Na3 Np1 S4 (P2/c)
functional: r2SCAN
average QTAIM atomic volume of Na: 9.4 Å³
average QTAIM atomic volume of Np: 18.2 Å³
average QTAIM atomic volume of S: 33.7 Å³

Ba2Zn3Si (Fmmm)
functional: r2SCAN
average QTAIM atomic volume of Ba: 29.5 Å³
average QTAIM atomic volume of Zn: 25.3 Å³
average QTAIM atomic volume of Si: 31.5 Å³

Fe6 N1 Pd12 (R-3m)
functional: r2SCAN
average QTAIM atomic volume of Fe: 10.4 Å³
average QTAIM atomic volume of Pd: 15.7 Å³
average QTAIM atomic volume of N: 10.2 Å³

C11H12ClNO4 (P-1)
functional: r²SCAN+rVV10
average QTAIM atomic volume of C: 9.1 Å³
average QTAIM atomic volume of H: 4.4 Å³
average QTAIM atomic volume of O: 17.1 Å³
average QTAIM atomic volume of N: 12.4 Å³
average QTAIM atomic volume of Cl: 33.7 Å³

ZrTiCuIn (P4mm)
functional: r2SCAN
average QTAIM atomic volume of Zr: 17.1 Å³
average QTAIM atomic volume of Ti: 12.5 Å³
average QTAIM atomic volume of Cu: 18.3 Å³
average QTAIM atomic volume of In: 24.9 Å³

FeIr2Al8 (Immm)
functional: r2SCAN
average QTAIM atomic volume of Fe: 19.7 Å³
average QTAIM atomic volume of Ir: 37.9 Å³
average QTAIM atomic volume of Al: 8.2 Å³

GdFeGeO5 (Pbam)
functional: r²SCAN+U
average QTAIM atomic volume of Gd: 14.2 Å³
average QTAIM atomic volume of Fe: 7.2 Å³
average QTAIM atomic volume of Ge: 7.2 Å³
average QTAIM atomic volume of O: 12.6 Å³

Ca1 F12 Mn3 Tl4 (Im-3m)
functional: r²SCAN+U
average QTAIM atomic volume of Tl: 26.7 Å³
average QTAIM atomic volume of Ca: 10.9 Å³
average QTAIM atomic volume of Mn: 9.7 Å³
average QTAIM atomic volume of F: 14.1 Å³

Ag2MnAlSe4 (I-4)
functional: r²SCAN+rVV10
average QTAIM atomic volume of Ag: 22.7 Å³
average QTAIM atomic volume of Mn: 14.5 Å³
average QTAIM atomic volume of Al: 6.3 Å³
average QTAIM atomic volume of Se: 32.5 Å³

O8 Sb1 Sr1 V2 (C2/m)
functional: r²SCAN+U
average QTAIM atomic volume of Sr: 18.1 Å³
average QTAIM atomic volume of V: 7.8 Å³
average QTAIM atomic volume of Sb: 10.2 Å³
average QTAIM atomic volume of O: 16.8 Å³

Mg1 Ru2 Y2 (C2/c)
functional: r2SCAN
average QTAIM atomic volume of Y: 16.9 Å³
average QTAIM atomic volume of Mg: 7.8 Å³
average QTAIM atomic volume of Ru: 32.4 Å³

B2 PdCu
functional: r2SCAN
average QTAIM atomic volume of Pd: 15.6 Å³
average QTAIM atomic volume of Cu: 10.9 Å³

Cs1 F6 Si1 Tl1 (P312)
functional: r2SCAN
average QTAIM atomic volume of Cs: 39.3 Å³
average QTAIM atomic volume of Tl: 32.5 Å³
average QTAIM atomic volume of Si: 2.3 Å³
average QTAIM atomic volume of F: 16.2 Å³

monoclinic FePO4 (P21/c)
functional: r²SCAN+U
average QTAIM atomic volume of Fe: 8.9 Å³
average QTAIM atomic volume of P: 2.8 Å³
average QTAIM atomic volume of O: 16.3 Å³

F24 Fe2 Mn1 Pb8 (P2_1/c)
functional: r²SCAN+U
average QTAIM atomic volume of Pb: 20.6 Å³
average QTAIM atomic volume of Mn: 9.6 Å³
average QTAIM atomic volume of Fe: 7.3 Å³
average QTAIM atomic volume of F: 13.6 Å³

Cu2 Gd2 Tl1 (Cmmm)
functional: r2SCAN
average QTAIM atomic volume of Gd: 19.3 Å³
average QTAIM atomic volume of Cu: 19.1 Å³
average QTAIM atomic volume of Tl: 33.2 Å³

C8H11FN6O7 (Cc)
functional: r²SCAN+rVV10
average QTAIM atomic volume of C: 6.7 Å³
average QTAIM atomic volume of H: 2.7 Å³
average QTAIM atomic volume of O: 17.0 Å³
average QTAIM atomic volume of N: 12.6 Å³
average QTAIM atomic volume of F: 14.2 Å³

Br5 Rb2 Tl1 (I4mm)
functional: r²SCAN+rVV10
average QTAIM atomic volume of Rb: 30.9 Å³
average QTAIM atomic volume of Tl: 21.7 Å³
average QTAIM atomic volume of Br: 40.6 Å³

Cs2 K2 O6 Rb1 Re1 (C2/m)
functional: r2SCAN
average QTAIM atomic volume of Cs: 31.4 Å³
average QTAIM atomic volume of Rb: 24.8 Å³
average QTAIM atomic volume of K: 19.0 Å³
average QTAIM atomic volume of Re: 8.9 Å³
average QTAIM atomic volume of O: 15.3 Å³

LaPtZn4 (Pmma)
functional: r2SCAN
average QTAIM atomic volume of La: 22.9 Å³
average QTAIM atomic volume of Pt: 23.2 Å³
average QTAIM atomic volume of Zn: 16.8 Å³

Ge2 Hf1 Nb2 Zr1 (I4mm)
functional: r2SCAN
average QTAIM atomic volume of Hf: 16.0 Å³
average QTAIM atomic volume of Zr: 15.6 Å³
average QTAIM atomic volume of Nb: 16.5 Å³
average QTAIM atomic volume of Ge: 22.9 Å³

Ag1 Ba1 F6 Ir1 (P312)
functional: r2SCAN
average QTAIM atomic volume of Ag: 20.8 Å³
average QTAIM atomic volume of Ba: 27.1 Å³
average QTAIM atomic volume of Ir: 14.2 Å³
average QTAIM atomic volume of F: 15.7 Å³

O18 P4 V2 Zn3 (Fmm2)
functional: r2SCAN
average QTAIM atomic volume of Zn: 10.4 Å³
average QTAIM atomic volume of V: 7.0 Å³
average QTAIM atomic volume of P: 2.8 Å³
average QTAIM atomic volume of O: 16.1 Å³

Ag1 Ge4 La2 Pd3 (P-4m2)
functional: r2SCAN
average QTAIM atomic volume of La: 21.9 Å³
average QTAIM atomic volume of Pd: 20.5 Å³
average QTAIM atomic volume of Ag: 19.4 Å³
average QTAIM atomic volume of Ge: 18.4 Å³

Ag1 Cu2 O10 S2 (C2/m)
functional: r2SCAN
average QTAIM atomic volume of Ag: 18.4 Å³
average QTAIM atomic volume of Cu: 8.3 Å³
average QTAIM atomic volume of S: 3.5 Å³
average QTAIM atomic volume of O: 13.6 Å³

Pd3 Te2 (Ibam)
functional: r2SCAN
average QTAIM atomic volume of Pd: 17.8 Å³
average QTAIM atomic volume of Te: 23.4 Å³

ScZr2N2 (Immm)
functional: r2SCAN
average QTAIM atomic volume of Sc: 11.2 Å³
average QTAIM atomic volume of Zr: 17.2 Å³
average QTAIM atomic volume of N: 13.4 Å³

P1 S1 Sc1 Se3 (P-1)
functional: r²SCAN+rVV10
average QTAIM atomic volume of Sc: 10.9 Å³
average QTAIM atomic volume of P: 13.4 Å³
average QTAIM atomic volume of Se: 31.3 Å³
average QTAIM atomic volume of S: 29.0 Å³

I6 S2 Sn5 (C2/m)
functional: r²SCAN+rVV10
average QTAIM atomic volume of Sn: 25.1 Å³
average QTAIM atomic volume of S: 25.9 Å³
average QTAIM atomic volume of I: 44.3 Å³

NiAs-type FeSb
functional: r2SCAN
average QTAIM atomic volume of Fe: 12.9 Å³
average QTAIM atomic volume of Sb: 24.0 Å³

Cs1 I4 Pd1 Rb1 (Pmmm)
functional: r²SCAN+rVV10
average QTAIM atomic volume of Cs: 38.9 Å³
average QTAIM atomic volume of Rb: 29.5 Å³
average QTAIM atomic volume of Pd: 27.1 Å³
average QTAIM atomic volume of I: 50.4 Å³

Ce3 Sn5 (Cmcm)
functional: r2SCAN
average QTAIM atomic volume of Ce: 23.8 Å³
average QTAIM atomic volume of Sn: 31.0 Å³